Q: What does r²SCAN on r²SCAN+rVV10 geometries give for a free-standing (111) film of 6 cation layers cut from cubic (fluorite, Fm-3m) CeO2 (1×2 cell, bare, doped with 2 La for Ce and 1 O vacancy per 102 Å² cell, dopants in the second cation layer) (remark: not checked against measurements)?
A: The solution energy (taking up hexagonal La2O3 and giving off fluorite CeO2) is 0.031 eV per La and the ΔE_vac(doped) − ΔE_vac(undoped) with ΔE_vac taken as dopant-side face minus far face is -0.43 eV.